First-principles data

Cu2ZnSnSe2Te2 in C2, no. 5, under uniaxial strain of +2.25% in the [001] direction; SG4; computed energy band gap: 0.00 eV
Ba2CuPd3Zn4 in C222, no. 21, under uniaxial strain of +2% in the [100] direction; HSE06 hybrid DFT; computed energy band gap: 0.00 eV
Rb4ZnCdGeSn in Cm, no. 8; HSE06 hybrid DFT; computed energy band gap: 0.66 eV
Y3AlO6 in R3, no. 146; HSE06@PBE; computed energy band gap: 6.42 eV